{"compound": "WYLa2O3N3", "space_group": "P21, No. 4", "method": "r2SCAN", "volume [Å³ per atom]": 14.2}
{"compound": "HfPo7O16", "space_group": "C2/c, No. 15", "method": "r2SCAN", "bulk modulus [GPa]": 48}
{"compound": "Sn7Te2Cl10", "space_group": "P1, No. 1", "system": "(1-20) surface plane", "method": "r²SCAN+rVV10", "surface energy [J/m²]": 0.27}
{"compound": "Al2LiF7", "space_group": "C2/c, No. 15", "method": "DD-RSH-CAM", "theoretical excess of the least direct gap over the band gap by DD-RSH-CAM [eV]": 0.00}